Simulation summary

Compound & Symmetry & Case & Method & Remark & Result \\
\hline
ordered Cd₀.₅Hg₀.₅Se & P4̄m2 & at 2 GPa & r2SCAN+D3(BJ) & - & cell volume per atom 27.8 Å³ per atom \\
V₂CuMn₃O₉ & P3c1 & - & r2SCAN & - & highest spin magnetic moment among all atomic sites 4.410 μ_B \\
ZrSi₅C₅Sn & P3m1 & - & rSCAN & doubtful: it includes the strain energy of another functional's geometry & formation enthalpy 0.09 eV atom⁻¹ \\
ordered Ta₀.₅Nb₀.₅As₀.₅P₀.₅ & Cm & uniaxial [010] strain of +1.2% & PBE & - & E(ε) − E(0) 1.277 meV per atom; uniaxial tensile stress (negative in compression) 2.159 GPa \\
CoNa₃O₃ & I4̄3m & uniaxial [001] strain of -2.25% & PBE & - & density 2.659 g/cm3; mean nearest-neighbour distance 2.020 Å; minimum distance from Co to its nearest neighbors 1.781 Å; distance from cobalt to the furthest atom in its first coordination sphere 1.787 Å; strain averaged over the two transverse directions 0.694 % \\
GeSnO₃ & Amm2 & - & SevenNet-0 (machine-learned potential) & - & formation enthalpy -1.27 eV atom⁻¹ \\
ordered Ga₀.₂In₀.₈P₀.₈As₀.₂ & R3m & - & HSE03 & - & calculated smallest valence-to-conduction band gap at the same k-point 0.717 eV \\
SnGe2O6 & C222 & - & PBE & - & cell volume per atom 18.8 Å³ per atom \\